DFT results

Formula  Symmetry  Case  Method  Remark  ΔE$_{sub}$ [eV]
In4P2AsSb  Cm  Se substituting for As (site 2 of 2), 1 in 6  HSE06  doubtful: it includes the strain energy of another functional's geometry  0.17
Ag$_{2}$SiS$_{3}$  P2$_{1}$/c, #14  S-site Se (site 3 of 3), 1 in 12  PBEsol  -  0.31
γ2-Al$_{8}$Mn$_{5}$  R3m, #160  Al-site Hg (next to 8 Al and 3 Mn), 1 in 16  MACE-MPA-0 (machine-learned potential)  -  1.28
ordered Hg$_{0.2}$Zn$_{0.8}$Te  I$\bar{4}$m2, #119  Te-site Bi (site 1 of 3), 1 in 25  r2SCAN+D3(BJ)  doubtful: it includes the strain energy of another functional's geometry  2.18
CsCl-type RuSi  Pm-3m  Sc substituting for Ru, 1 in 16  LDA  doubtful: it includes the strain energy of another functional's geometry  1.93
RuSeTe  P21/c  P substituting for Te, 1 in 8  PBEsol  -  0.39
ordered Rb$_{0.5}$K$_{0.5}$SrI$_{3}$  R3, #146  I-site Se (site 1 of 2), 1 in 18  HSE06  -  2.06
Sn$_{6}$Ru$_{4}$Ca  I$\bar{4}$2m, #121  Sn-site Ga (site 1 of 2), 1 in 18  PET-OMAD-S (machine-learned potential)  -  0.29
L10 CuAu  P4/mmm, #123  Cu-site Mo, 1 in 16  HSE06  -  2.56
Heusler AlCo$_{2}$Ti  -  Co-site Pt, 1 in 16  PBEsol  -  -0.51
Hf2Ti3C4  C2/m  Si substituting for C (next to 1 Hf and 5 Ti), 1 in 12  PBEsol  -  2.72
ordered In$_{0.25}$Ga$_{0.75}$Sb  Pm, #6  Ga-site Ge (site 2 of 3), 1 in 12  r²SCAN  doubtful  1.09
Ni$_{16}$La$_{7}$  Fmm2, #42  Ni-site Pd (6-fold site), 1 in 32  PBEsol  -  -0.60
Ti$_{2}$Ba$_{3}$O$_{6}$  I4/mmm, #139  Ti-site Cd, 1 in 6  r²SCAN  -  2.91
Al$_{3}$Ni$_{5}$  Cmmm, #65  Ni-site Pd (next to 6 Al and 6 Ni), 1 in 20  r2SCAN+rVV10  -  -0.20
Mg$_{2}$SiO$_{4}$  P$\bar{3}$m1, #164  Si-site In, 1 in 6  AM05  doubtful: it includes the strain energy of another functional's geometry  7.45